Relaxed structures from a DFT study of As on Al's site at the As core of the 30° Shockley partial in AlAs (F-43m)

They can include metastable forms and reference structures, such as a clean host or a free molecule. Learned potentials proposed many of the starting structures, and made any amorphous part.

The defect in the dipole's cell (Al287As289, charge -3, net moment 1 μB), relaxed in r2SCAN:
576
Lattice="21.4726 -19.6914 0.9582 20.3661 19.6914 -0.876 0 0 16.0645" pbc="T T T"
As 12.512 9.413 -0.371
Al 28.778 10.253 -0.311
As 17.221 6.141 -0.205
As 24.193 6.135 -0.174
Al 19.542 6.95 -0.171
Al 26.504 6.956 -0.229
As 19.515 9.407 -0.182
As 26.473 9.408 -0.231
Al 14.847 10.225 -0.249
Al 21.836 10.221 -0.176
As 14.873 12.691 -0.223
Al 24.151 13.49 -0.164
Al 24.26 3.68 -0.119
As 21.832 12.674 -0.137
Al 17.207 13.507 -0.145
As 24.161 15.934 -0.08
As 17.264 15.967 -0.053
Al 19.599 16.802 -0.026
Al 12.998 -2.906 0.222
Al 26.904 -2.864 0.224
As 29.341 -6.955 0.389
Al 10.752 -6.286 0.432
As 10.768 -3.886 0.418
As 31.688 -3.597 0.373
Al 31.669 -6.084 0.478
As 8.409 -7.005 0.601
Al 6.115 -2.964 0.711
Al 34.042 -2.819 0.833
As 6.171 -0.531 0.92
Al 3.957 0.41 1.023
As 41.234 -0.426 1.087
Al 38.952 0.413 1.143
As 34.203 -0.375 1.232
As 4.267 2.862 1.259
Al 6.658 3.607 1.407
As 6.672 6.1 1.421
As 9.508 -0.56 1.488
Al 34.543 3.752 1.482
As 34.587 6.2 1.513
As 32.235 3.023 1.638
Al 9.012 6.916 1.573
Al 11.347 10.262 1.614
As 11.437 2.804 1.702
As 13.712 6.134 1.712
Al 29.958 7.014 1.658
As 29.945 9.453 1.675
Al 13.748 3.662 1.789
Al 27.724 3.687 1.83
As 20.716 6.137 1.844
As 27.666 6.145 1.773
Al 16.036 6.95 1.791
Al 23.031 6.955 1.835
As 16.024 9.414 1.771
As 23.002 9.41 1.827
Al 18.351 10.228 1.825
Al 25.319 10.235 1.787
As 25.316 12.684 1.825
As 30.075 -0.429 1.92
As 18.469 2.865 1.886
As 25.422 2.86 1.895
Al 20.779 3.68 1.901
As 18.363 12.688 1.864
Al 20.688 13.51 1.882
As 16.344 -0.416 2.043
As 23.257 -0.422 2.037
Al 11.72 0.342 1.962
Al 18.626 0.409 2.027
Al 25.559 0.403 2.005
As 20.729 15.968 1.973
Al 23.056 16.799 1.958
As 18.752 -16.815 2.22
Al 21.075 -15.989 2.192
Al 21.139 -6.149 2.247
As 14.151 -3.709 2.242
As 21.081 -3.691 2.171
Al 16.438 -2.872 2.172
Al 23.395 -2.877 2.181
As 21.146 -13.526 2.26
Al 16.53 -12.686 2.31
Al 23.476 -12.713 2.279
As 16.534 -10.232 2.325
As 23.495 -10.248 2.293
Al 18.847 -9.419 2.285
Al 25.827 -9.443 2.347
As 18.824 -6.962 2.257
As 25.814 -6.978 2.304
Al 14.188 -6.16 2.312
As 28.095 -3.691 2.273
Al 9.568 -2.894 2.328
Al 30.417 -2.831 2.31
Al 32.206 0.671 2.306
Al 11.907 -9.465 2.438
As 11.904 -7.036 2.438
Al 28.14 -6.152 2.373
As 30.499 -10.285 2.477
As 32.837 -6.946 2.517
Al 7.26 -6.156 2.627
Al 35.181 -6.159 2.733
As 7.267 -3.713 2.707
As 35.233 -3.697 2.822
Al 37.588 -2.886 2.922
As 2.788 -0.427 3
As 7.422 0.188 3.042
Al 0.519 0.418 3.045
As 37.799 -0.431 3.131
Al 35.504 0.373 3.226
As 7.866 2.839 3.428
As 35.66 2.855 3.45
Al 33.435 7.008 3.542
As 10.21 6.1 3.603
As 12.525 9.435 3.645
Al 10.205 3.605 3.67
Al 31.143 3.831 3.679
As 31.105 6.262 3.664
Al 12.523 6.957 3.697
Al 28.785 10.264 3.697
As 14.96 2.861 3.826
As 28.889 2.862 3.827
As 17.22 6.138 3.812
As 24.196 6.138 3.841
Al 19.541 6.951 3.846
Al 26.506 6.967 3.785
As 19.52 9.41 3.834
As 26.478 9.419 3.784
Al 14.854 10.243 3.768
Al 21.841 10.23 3.84
As 14.871 12.708 3.796
Al 24.164 13.514 3.847
As 21.951 2.859 3.919
Al 17.275 3.676 3.876
Al 24.256 3.681 3.895
As 21.845 12.685 3.878
Al 17.205 13.516 3.875
As 24.195 15.964 3.934
As 12.835 -0.43 4.045
As 19.79 -0.416 4.047
As 26.689 -0.421 4.045
Al 15.116 0.402 4.005
Al 22.087 0.403 4.032
Al 28.991 0.384 3.965
As 17.253 15.975 3.973
Al 19.587 16.807 3.996
As 22.219 -16.811 4.194
Al 17.597 -15.994 4.241
Al 24.568 -15.995 4.218
As 17.603 -3.69 4.191
As 24.576 -3.699 4.212
Al 12.953 -2.881 4.228
Al 19.905 -2.871 4.168
Al 26.896 -2.87 4.248
As 17.67 -13.528 4.304
As 24.635 -13.527 4.286
Al 19.988 -12.707 4.273
As 20.005 -10.244 4.291
Al 15.375 -9.416 4.342
Al 22.327 -9.43 4.296
As 15.352 -6.965 4.32
As 22.309 -6.969 4.265
Al 24.634 -6.158 4.296
Al 17.657 -6.144 4.264
Al 26.985 -12.742 4.373
As 27.003 -10.263 4.368
As 13.07 -10.245 4.436
As 29.345 -6.953 4.404
Al 10.721 -6.166 4.419
As 10.678 -3.732 4.368
As 31.701 -3.59 4.386
Al 29.336 -9.436 4.463
Al 31.673 -6.081 4.492
As 8.411 -6.988 4.606
Al 6.139 -2.856 4.768
Al 34.079 -2.851 4.837
Al 32.275 0.67 4.894
Al 3.908 0.441 5.035
As 6.118 -0.433 5.128
As 41.193 -0.419 5.122
Al 38.905 0.412 5.181
As 34.408 -0.443 5.27
As 4.257 2.888 5.262
Al 6.659 3.642 5.38
As 6.665 6.126 5.443
Al 34.566 3.757 5.481
As 34.597 6.203 5.528
Al 9.012 6.92 5.578
Al 11.347 10.265 5.63
As 11.445 2.805 5.716
As 32.278 3.001 5.657
As 13.711 6.135 5.728
Al 29.954 7.032 5.688
As 29.941 9.47 5.695
As 9.42 -0.55 5.769
Al 13.748 3.662 5.809
Al 27.716 3.694 5.819
As 27.664 6.153 5.785
Al 16.036 6.95 5.807
Al 23.031 6.954 5.85
As 16.026 9.415 5.784
As 23.002 9.41 5.843
Al 18.353 10.229 5.84
Al 25.318 10.235 5.803
As 25.313 12.685 5.839
As 18.465 2.864 5.903
As 25.415 2.862 5.907
Al 20.777 3.677 5.918
As 20.715 6.136 5.86
As 18.368 12.688 5.877
Al 20.693 13.513 5.895
As 16.302 -0.412 6.035
As 30.271 -0.363 5.964
Al 11.608 0.338 6.048
Al 18.598 0.407 6.03
Al 25.529 0.404 6.033
As 20.737 15.97 5.984
Al 23.061 16.813 5.961
As 23.235 -0.425 6.06
As 18.738 -16.815 6.237
Al 21.063 -15.988 6.208
As 14.122 -3.693 6.247
As 21.077 -3.693 6.191
Al 16.415 -2.866 6.182
Al 23.39 -2.879 6.199
As 21.143 -13.524 6.275
Al 16.537 -12.682 6.325
Al 23.474 -12.709 6.293
As 16.537 -10.229 6.343
As 23.497 -10.244 6.308
Al 18.849 -9.418 6.302
As 18.824 -6.962 6.275
As 25.823 -6.968 6.318
Al 14.175 -6.143 6.323
Al 21.138 -6.15 6.265
As 28.122 -3.67 6.286
Al 30.448 -2.795 6.322
Al 11.895 -9.423 6.443
Al 25.83 -9.436 6.36
As 11.876 -6.982 6.423
Al 28.152 -6.137 6.387
Al 9.553 -2.853 6.41
As 30.5 -10.282 6.495
As 32.836 -6.943 6.536
Al 7.259 -6.167 6.638
As 7.269 -3.738 6.723
Al 35.178 -6.157 6.76
As 35.221 -3.694 6.865
Al 37.574 -2.878 6.951
As 2.765 -0.416 7.018
Al 7.602 0.322 7.075
Al 0.506 0.424 7.066
As 37.751 -0.419 7.191
Al 35.457 0.435 7.313
As 7.824 2.799 7.404
As 35.659 2.894 7.478
Al 33.431 7.009 7.549
As 10.185 6.076 7.619
Al 10.189 3.577 7.656
Al 31.121 3.766 7.668
As 31.115 6.213 7.666
Al 12.509 6.936 7.712
As 12.516 9.419 7.661
Al 28.78 10.268 7.715
As 14.964 2.861 7.845
As 28.854 2.886 7.832
As 17.221 6.141 7.829
Al 26.505 6.962 7.802
As 26.476 9.416 7.8
Al 14.85 10.229 7.783
As 14.875 12.694 7.811
Al 29.025 0.437 7.915
As 21.951 2.858 7.937
Al 17.276 3.679 7.894
Al 24.259 3.681 7.913
As 24.194 6.138 7.858
Al 19.542 6.953 7.862
As 19.521 9.413 7.851
Al 21.842 10.234 7.855
As 21.848 12.691 7.894
Al 17.209 13.51 7.888
Al 24.168 13.522 7.86
As 24.199 15.976 7.944
As 26.726 -0.413 8.031
Al 15.121 0.401 8.029
As 17.266 15.969 7.982
Al 19.601 16.804 8.01
As 12.847 -0.425 8.078
As 19.766 -0.416 8.057
Al 22.068 0.401 8.051
As 22.214 -16.805 8.207
Al 24.563 -15.987 8.223
As 17.588 -3.687 8.201
As 24.585 -3.695 8.224
Al 19.894 -2.872 8.182
Al 17.605 -15.986 8.265
As 17.674 -13.523 8.322
As 24.631 -13.521 8.305
Al 19.992 -12.705 8.292
As 20.009 -10.243 8.307
Al 22.331 -9.429 8.313
As 15.34 -6.962 8.329
As 22.314 -6.968 8.28
Al 24.638 -6.155 8.31
Al 17.649 -6.143 8.277
Al 12.95 -2.875 8.255
Al 26.906 -2.863 8.256
Al 26.975 -12.722 8.385
As 13.057 -10.233 8.439
As 26.999 -10.249 8.386
Al 15.368 -9.414 8.355
As 29.342 -6.952 8.421
Al 10.722 -6.169 8.445
As 10.684 -3.745 8.413
As 31.688 -3.597 8.407
Al 29.335 -9.433 8.478
Al 31.67 -6.083 8.511
As 8.409 -6.988 8.623
Al 6.152 -2.863 8.762
Al 34.042 -2.819 8.867
As 6.228 -0.412 8.995
Al 3.971 0.421 9.012
As 41.224 -0.425 9.15
Al 38.944 0.414 9.192
As 34.203 -0.375 9.268
As 4.246 2.88 9.271
Al 6.628 3.645 9.374
As 6.663 6.127 9.443
Al 34.544 3.753 9.513
As 34.588 6.201 9.541
Al 9.009 6.92 9.596
Al 11.346 10.261 9.646
As 11.436 2.809 9.722
As 32.235 3.024 9.67
As 13.708 6.134 9.745
Al 29.96 7.018 9.686
As 29.945 9.457 9.699
Al 13.746 3.663 9.821
As 27.668 6.148 9.802
Al 16.034 6.949 9.823
As 16.025 9.414 9.802
Al 25.316 10.233 9.817
As 9.455 -0.543 9.947
As 18.463 2.862 9.92
As 25.423 2.86 9.925
Al 20.776 3.677 9.934
Al 27.725 3.688 9.861
As 20.713 6.135 9.876
Al 23.028 6.954 9.866
As 23 9.409 9.859
Al 18.352 10.23 9.856
As 18.369 12.691 9.895
As 25.308 12.683 9.854
Al 20.696 13.515 9.913
As 30.076 -0.429 9.952
Al 25.56 0.404 10.033
As 20.746 15.974 10.004
Al 23.077 16.813 9.98
As 16.296 -0.413 10.063
As 23.258 -0.423 10.062
Al 11.639 0.354 10.077
Al 18.593 0.405 10.051
Al 21.072 -15.987 10.227
As 21.08 -3.693 10.199
Al 16.416 -2.868 10.202
Al 23.395 -2.878 10.21
As 18.749 -16.814 10.255
As 21.144 -13.524 10.295
Al 16.531 -12.686 10.341
Al 23.474 -12.71 10.314
As 23.495 -10.246 10.328
Al 18.848 -9.419 10.315
As 18.824 -6.963 10.285
As 25.813 -6.973 10.338
Al 14.175 -6.146 10.342
Al 21.139 -6.15 10.278
As 14.122 -3.696 10.268
As 28.096 -3.691 10.306
Al 30.417 -2.831 10.342
Al 32.205 0.672 10.339
As 16.535 -10.232 10.353
Al 25.825 -9.436 10.381
Al 28.141 -6.151 10.405
Al 9.542 -2.872 10.435
As 30.498 -10.283 10.51
Al 11.895 -9.424 10.46
As 11.874 -6.981 10.451
As 32.838 -6.946 10.551
Al 7.254 -6.178 10.651
As 7.261 -3.746 10.73
Al 35.181 -6.16 10.766
As 35.233 -3.698 10.856
Al 37.588 -2.887 10.956
As 2.844 -0.415 11.032
Al 7.529 0.367 11.002
Al 0.557 0.415 11.087
As 37.794 -0.432 11.176
Al 35.5 0.374 11.264
As 7.803 2.823 11.4
As 35.66 2.856 11.482
As 10.182 6.073 11.637
Al 33.433 7.011 11.563
Al 10.18 3.575 11.66
Al 31.143 3.832 11.71
As 31.104 6.263 11.693
Al 12.507 6.932 11.73
As 12.514 9.416 11.678
Al 28.788 10.247 11.726
As 17.217 6.135 11.845
Al 26.506 6.964 11.815
As 26.476 9.415 11.813
Al 14.847 10.232 11.799
As 14.869 12.7 11.828
As 14.956 2.855 11.861
As 21.952 2.858 11.95
As 28.888 2.863 11.858
Al 17.274 3.674 11.911
Al 24.257 3.679 11.926
As 24.196 6.136 11.871
Al 19.539 6.95 11.878
As 19.519 9.41 11.866
Al 21.841 10.231 11.872
As 21.849 12.689 11.911
Al 17.204 13.511 11.906
Al 24.171 13.515 11.881
Al 28.99 0.385 11.996
As 17.258 15.972 12.004
As 24.209 15.972 11.967
Al 19.595 16.805 12.025
As 12.832 -0.439 12.117
As 19.792 -0.418 12.058
As 26.688 -0.421 12.075
Al 15.12 0.397 12.064
Al 22.088 0.401 12.054
As 22.224 -16.812 12.226
Al 24.569 -15.997 12.244
As 17.602 -3.692 12.21
As 24.576 -3.699 12.243
Al 19.905 -2.873 12.193
Al 17.599 -15.994 12.276
As 17.67 -13.528 12.336
As 24.635 -13.53 12.323
Al 19.989 -12.707 12.309
As 20.005 -10.245 12.324
Al 22.327 -9.431 12.331
As 15.351 -6.968 12.339
As 22.309 -6.97 12.297
Al 24.633 -6.158 12.33
Al 17.657 -6.146 12.29
Al 12.958 -2.889 12.283
Al 26.895 -2.869 12.279
Al 26.979 -12.734 12.401
As 27.001 -10.257 12.401
As 13.066 -10.24 12.446
Al 15.374 -9.418 12.368
As 29.344 -6.953 12.437
As 10.672 -3.728 12.448
As 31.7 -3.59 12.418
Al 29.335 -9.435 12.496
Al 10.715 -6.171 12.476
Al 31.673 -6.082 12.525
As 8.411 -7.008 12.631
Al 6.17 -2.893 12.779
Al 34.077 -2.852 12.869
Al 32.27 0.672 12.927
As 6.331 -0.436 12.998
Al 4.046 0.406 13.047
As 41.212 -0.422 13.154
Al 38.919 0.412 13.215
As 34.401 -0.443 13.304
As 4.26 2.869 13.293
Al 6.63 3.647 13.401
Al 34.565 3.758 13.51
As 6.667 6.125 13.464
As 34.595 6.204 13.552
Al 9.011 6.917 13.617
As 11.411 2.79 13.739
As 32.276 3.002 13.69
Al 29.953 7.025 13.721
As 29.941 9.462 13.729
Al 11.345 10.26 13.663
Al 13.74 3.647 13.839
As 13.7 6.12 13.763
As 27.662 6.149 13.817
Al 16.029 6.942 13.839
As 16.02 9.408 13.816
Al 25.313 10.221 13.834
As 18.471 2.863 13.934
As 25.415 2.861 13.939
Al 20.781 3.677 13.949
Al 27.715 3.691 13.85
As 20.715 6.134 13.891
Al 23.03 6.949 13.88
As 22.997 9.403 13.875
Al 18.349 10.224 13.872
As 18.366 12.685 13.908
As 25.302 12.668 13.875
Al 20.692 13.509 13.927
As 30.267 -0.363 13.996
As 20.74 15.968 14.014
Al 23.068 16.806 13.995
As 16.354 -0.42 14.055
As 23.235 -0.425 14.086
Al 11.701 0.357 14.143
Al 18.635 0.407 14.053
Al 25.528 0.403 14.063
Al 21.073 -15.992 14.244
As 21.078 -3.693 14.218
Al 16.438 -2.875 14.212
Al 23.391 -2.879 14.229
As 18.745 -16.815 14.271
As 21.145 -13.527 14.31
Al 23.476 -12.714 14.331
As 23.497 -10.248 14.344
Al 18.848 -9.418 14.333
As 18.823 -6.963 14.303
Al 21.138 -6.15 14.295
As 14.149 -3.716 14.274
As 28.12 -3.67 14.318
Al 16.535 -12.683 14.355
As 16.535 -10.231 14.371
Al 25.83 -9.439 14.397
As 11.893 -7.021 14.448
As 25.822 -6.97 14.353
Al 14.187 -6.165 14.354
Al 28.15 -6.138 14.42
Al 30.446 -2.795 14.355
As 30.498 -10.286 14.528
Al 11.902 -9.454 14.467
As 32.835 -6.947 14.568
Al 9.58 -3.051 14.55
Al 7.257 -6.224 14.665
As 7.26 -3.798 14.746
Al 35.177 -6.16 14.792
As 35.221 -3.697 14.896
Al 37.574 -2.879 14.979
As 9.639 -0.66 15.002
As 2.843 -0.421 15.027
Al 0.56 0.415 15.078
Al 7.44 0.359 15.083
As 37.75 -0.419 15.216
Al 35.456 0.437 15.342
As 7.796 2.803 15.429
As 35.659 2.896 15.509
Al 33.433 6.997 15.58
Al 10.184 3.563 15.705
Al 31.119 3.764 15.702
As 10.179 6.064 15.655
As 31.114 6.211 15.701
Al 12.505 6.929 15.749
Al 29.021 0.435 15.948
As 14.97 2.86 15.875
As 28.852 2.885 15.865
Al 17.281 3.682 15.923
As 21.954 2.858 15.969
As 12.995 -0.447 16.097
As 19.784 -0.416 16.091
As 26.722 -0.413 16.064
Al 15.233 0.408 16.06
Al 22.08 0.401 16.084
As 22.231 -16.813 16.241
As 17.602 -3.693 16.233
Al 19.905 -2.872 16.214
Al 17.606 -15.986 16.296
Al 24.581 -16.005 16.272
As 24.639 -13.536 16.339
Al 19.99 -12.705 16.324
As 20.007 -10.242 16.34
Al 22.329 -9.428 16.345
As 22.312 -6.967 16.312
Al 24.636 -6.156 16.343
Al 17.656 -6.148 16.309
As 24.582 -3.695 16.257
As 17.672 -13.522 16.354
Al 26.984 -12.743 16.427
As 27.002 -10.264 16.418
Al 15.37 -9.424 16.388
As 15.35 -6.973 16.362
As 13.062 -10.25 16.469
Al 29.334 -9.437 16.513
